Calculated properties

Formula; Symmetry; Case; Functional; Remark; Result
Li3TlI4; No. 65; -; r²SCAN; -; "ε∞ (isotropic average) 4.228; static refractive index n(0) averaged over directions 2.056"
AgAlSiSe4; No. 82; -; PBEsol; -; "ε∞ (isotropic average) 7.586; static refractive index n(0) averaged over directions 2.754; birefringence Δn (ne − no) -0.038"
Ca2TaNbO7; No. 8; -; HLE16; -; "ε∞ (isotropic average) 3.183; static refractive index n(0) averaged over directions 1.784"
K2WO2F4; No. 12; -; PBEsol; -; "ε∞ (isotropic average) 2.623; static refractive index n(0) averaged over directions 1.620"
InAl2P2As; No. 44; -; PBEsol; doubtful; "ε∞ (isotropic average) 9.710; static refractive index n(0) averaged over directions 3.116"
ScAlF6; No. 225; -; PBEsol; -; "ε∞ (isotropic average) 2.093; static refractive index n(0) averaged over directions 1.447; birefringence Δn (ne − no) 0.000; frequency of the lowest Γ-point optical mode (negative values denote imaginary frequencies) -56.74 cm^-1"
MoW2N6; No. 21; -; r2SCAN+D3(BJ); doubtful; "ε∞ (isotropic average) 10.17; static refractive index n(0) averaged over directions 3.189"
Mg3BN3; No. 194; +3% uniaxial strain along [1-100], other dimensions held; PBEsol; doubtful; "ε∞ (isotropic average) 4.259; static refractive index n(0) averaged over directions 2.064"